Computed values

Task: estimate the LDA result for wurtzite-type ZnS with cadmium substituted on 4.17% of the cation sites (unstressed, one Zn46Cd2S48 SQS, uniform polarity inversion across the flat-layer hexagonal state) (remark: not checked against measurements).
Answer: polarization switching barrier 354.7 meV per formula unit, energy of the switched state referenced to the as-built state, dopants staying on the same sites 0.0 meV per formula unit and switched charge density along c divided by two (P_s) 65.6 μC/cm2

Q: What does r2SCAN+rVV10 give for Sr-doped polar orthorhombic HfO2 (Pca2₁) with Sr on 6.25% of cation sites and charge-compensating vacancies on 3.12% of O sites ((001) film, in-plane biaxial strain -2%, a single quasi-random Hf30Sr2O62 configuration, best (lowest) unconstrained path found for reversing P in 32 f.u.) (remark: not checked against measurements; the path passes a structure below both polar states)?
A: The polarization switching barrier is 13.0 meV per formula unit.

Q: What does LDA give for wurtzite-type GaN with dysprosium substituted on 4.17% of the cation sites (unstressed, one Ga46Dy2N48 SQS, uniform polarity inversion across the flat-layer hexagonal state) (remark: not checked against measurements)?
A: The polarization switching barrier is 450.0 meV per formula unit, the energy of the switched state referenced to the as-built state, dopants staying on the same sites is 0.0 meV per formula unit and the switched charge density along c divided by two (P_s) is 133.7 μC/cm2.

Task: estimate the PBEsol result for In and La co-doped wurtzite AlN (16.7% and 16.7% of cation sites, respectively) (zero stress, one Al32In8La8N48 SQS supercell, best unconstrained minimum-energy path found for switching 48 f.u.) (remark: not checked against measurements).
Answer: polarization switching barrier 46.4 meV per formula unit